compound  functional  remark  result
α-Co2Si(101)/tetragonal MgF2(110) Schottky contact  r2SCAN+rVV10 with HSE06 band edges  this method failed a lab check: a barrier's change between two metals on one substrate  electron Schottky barrier 2.84 eV; hole Schottky barrier 6.79 eV
PtSr on amorphous HfSiO4  r2SCAN  a learned potential made the glass  separated-electrode WF 2.473 eV; unrelaxed work of adhesion 1.699 J m-2
cubic VH2(110)/orthorhombic Pb2OClF(001) interface  r2SCAN+rVV10  this method failed a lab check: work of separation  separation work 1.01 J m-2
orthorhombic WTe2(001)/orthorhombic BaCO3(001) interface  r2SCAN+rVV10  this method failed a lab check: work of separation  separation work 0.32 J m-2
cubic CuBr(110) deposited on tetragonal AlInAs2(112) [zincblende (110)], lattice match 2  r2SCAN+rVV10 with dielectric-dependent hybrid r2SCAN band edges  this method missed its lab check  hole barrier from CuBr into AlInAs2 -0.67 eV; electron barrier from AlInAs2 into CuBr 0.42 eV
Pnnm In4Te3(010) on Pbcn CaB2O4(101)  r2SCAN+rVV10  -  separation work 0.43 J m-2; minimum atom–atom distance between film and substrate 2.40 Å; interface dipole 0.70 eV
tetragonal Fe2B(101)/tetragonal K2PtCl4(111) interface  r2SCAN+rVV10  this method failed a lab check: work of separation  separation work 1.44 J m-2
rhombohedral perovskite LaCuO3(01-12)/tetragonal WO3(001) interface  r2SCAN+rVV10  -  minimum atom–atom distance between film and substrate 2.58 Å; interface dipole -2.91 eV
Fm-3m SrS(100) on R3c Ag3AsS3(11-20)  r2SCAN+rVV10 with HSE06 band edges  -  hole barrier from SrS into Ag3AsS3 -1.33 eV; electron barrier from Ag3AsS3 into SrS 0.31 eV
AlN(10−10)–Al3Sc(111) interface  r2SCAN+rVV10  -  interlayer distance at the interface 2.17 Å
cubic CoSi2(110)/orthorhombic Al4CO4(110) Schottky contact  r2SCAN+rVV10 with HSE06 band edges  this method failed a lab check: a barrier's change between two metals on one substrate  electron Schottky barrier 2.25 eV; hole Schottky barrier 2.96 eV
amorphous Ti0.6Y0.4O1.8 on top of SiGe  r2SCAN with hybrid band edges  a learned potential made the glass; this method failed its lab check  conduction band offset (Ti0.6Y0.4O1.8 relative to SiGe) 1.137 eV; valence band offset (hole barrier) 3.067 eV
trigonal BaSb2O6(11-20) deposited on hexagonal SrAgP(10-12)  r2SCAN+rVV10 with HSE06 band edges  -  hole barrier from BaSb2O6 into SrAgP -3.85 eV; electron barrier from SrAgP into BaSb2O6 0.07 eV
1L-TiS3 in contact with Ru(10-10)  r2SCAN+rVV10 with HSE06 band edges  the sheet didn't stay whole; this method failed a lab check: a barrier's change between two contacts, against spectra  electron Schottky barrier 0.06 eV; hole Schottky barrier 1.055 eV
crystalline Ir3Ti/amorphous HfO2 interface, with 4.5 interfacial O atoms per nm²  r2SCAN  a learned potential made the glass  separated-electrode WF 5.165 eV; unrelaxed work of adhesion 3.044 J m-2
crystalline MoTaN2/amorphous Al2O3 interface, with 7 interfacial O atoms per nm²  r2SCAN  a learned potential made the glass  separated-electrode WF 6.148 eV
RhSi/Si(111) contact, with interfacial N  r2SCAN with HSE06 band edges  this method failed its lab check  electron Schottky barrier 0.65 eV; hole Schottky barrier 0.47 eV
Fdd2 Y3Ge5(011) on Pmc21 InGaN2(100) [wurtzite (11-20)]  r2SCAN+rVV10 with HSE06 band edges  this method failed a lab check: a barrier's change between two metals on one substrate  electron Schottky barrier -0.07 eV; hole Schottky barrier 1.67 eV
Ba0.5Sr0.5Hf0.25Ti0.75O3/SrSnO3 heterojunction (substrate: GdScO3(001))  a dielectric-dependent hybrid + SOC  -  hole barrier from Ba0.5Sr0.5Hf0.25Ti0.75O3 into SrSnO3 0.775 eV; computed band gap of Ba0.5Sr0.5Hf0.25Ti0.75O3 3.564 eV; computed band gap of SrSnO3 4.499 eV
tetragonal BaAu2O4(100) deposited on 4H SiC(10-10)  r2SCAN+rVV10 with HSE06 band edges  -  hole barrier from BaAu2O4 into SiC -0.70 eV; electron barrier from SiC into BaAu2O4 -0.84 eV
C2/m TaTe2(20-1) on Pnma TiB(101)  r2SCAN+rVV10  -  separation work 2.17 J m-2; minimum atom–atom distance between film and substrate 2.67 Å; work function difference (TaTe2 minus TiB) 1.06 eV
BiTi/amorphous ZrO2 interface  r2SCAN  a learned potential made the glass  separated-electrode WF 3.765 eV; unrelaxed work of adhesion 1.215 J m-2
cubic LaRh2(110)/orthorhombic CaTiO3(100) interface  r2SCAN+rVV10  this method failed a lab check: work of separation  separation work 1.78 J m-2
orthorhombic Sr2Si(001)/tetragonal PtS(112) interface  r2SCAN+rVV10  -  separation work 2.27 J m-2; minimum atom–atom distance between film and substrate 2.41 Å; interface dipole -2.84 eV